| Compound | Space group | System | Functional | Remark | Mean electron mass [electron masses] |
|---|---|---|---|---|---|
| orthorhombic Pb₂MgZnS₄ | Pmm2 | - | r2SCAN meta-GGA | - | 0.35 |
| monoclinic Ba₂SrCaTe₄ | P2/m | - | N12 | doubtful | 0.36 |
| rhombohedral Zn₃InBiSe₆ | R3 | - | r2SCAN meta-GGA | - | 0.23 |
| tetragonal CoNb₂O₆ | P4₂/mnm | - | r2SCAN+rVV10 | doubtful | 1.74 |
| triclinic Mg₄SiGe₃P₂As₆ | P1 | - | r2SCAN meta-GGA | doubtful | 0.68 |
| S2As2O9 | P21/c | - | HSE12 | - | 1.41 |
| cubic Cs₂PbHgCl₆ | Fm-3m | - | TASK | - | 0.31 |
| tetragonal NaHSe | P4mm | - | HSE06+D3(BJ) | - | 0.37 |
| Na2ZnSiS4 | I-4 | at 2 GPa | TASK | doubtful | 1.61 |
| orthorhombic Li₃AuI₄ | Amm2 | - | HSE06 hybrid DFT | - | 0.26 |
| monoclinic ScInTa₂O₈ | P2 | - | vdW-DF | - | 1.38 |
| trigonal InAl₃SbAs₃ | P3m1 | -1% biaxial strain in the (0001) plane | r2SCAN meta-GGA | - | 0.11 |
| AgTePSe | R3m | - | DFT-LDA | doubtful: the gap is so narrow that the bands may be inverted | 0.06 |
| monoclinic BaHfSb₂O₈ | C2/m | +1.5% biaxial strain in the (001) plane, other dimensions held | r2SCAN meta-GGA | - | 0.48 |
| CdZn4S2Te3 | Cm | - | r2SCAN meta-GGA | - | 0.14 |
| tetragonal Fr₂AsOF₅ | I4mm | at 6 GPa | HSE06 hybrid DFT | - | 0.60 |
| monoclinic YAlN₂ | C2/m | on the lattice of YScN2 | r2SCAN meta-GGA | - | 0.45 |
| trigonal ZrMo₂O₈ | P-3m1 | at 3 GPa | r2SCAN+rVV10 | - | 0.86 |
| tetragonal Mg₂Ti₂Ir₂InAl | P-4m2 | - | r2SCAN meta-GGA | doubtful: two programs disagree under PBEsol | 2.23 |
| Al2PAs | Pmn21 | -2.4% uniaxial strain along [010] | DFT (PBEsol) | - | 0.33 |
| InSeCl | P3m1 | - | optB88-vdW | - | 0.22 |
| BaPb4Se5 | Immm | - | SOGGA | - | 0.28 |
| CuSiO3 | Pmma | -2.4% biaxial strain in the (001) plane | r2SCAN+D3(BJ) | not the ground state; doubtful | 2.11 |
| beta-PbO | Pbcm | at 0.5 GPa | r2SCAN+D3(BJ) | - | 0.33 |
| CsBrCl2 | P63/mmc | +1% biaxial strain in the (0001) plane | r2SCAN meta-GGA | - | 2.12 |
| rhombohedral PbSrSbBr | R3m | - | rev-vdW-DF2 | - | 0.23 |
| Ti6Ga2O | Fm-3m | - | HISS+SOC | - | 0.38 |
| monoclinic C₁₄H₂₄Ge₂ | C2/m | - | DFT-LDA | doubtful | 1.76 |
| Co4P4Se3S | R3 | on the lattice of Rh4P4Se3S | HSE06 hybrid DFT | - | 1.80 |
| rhombohedral CaY₂ZrO₆ | R3 | +6.75% shear strain between [0001] and [11-20] | DFT (PBEsol) | doubtful | 1.63 |
| monoclinic RbLiPb₂S₃ | Cm | - | HSE06 hybrid DFT | - | 0.72 |
| orthorhombic Ca₃NbN₃ | Cmcm | - | TASK | - | 0.41 |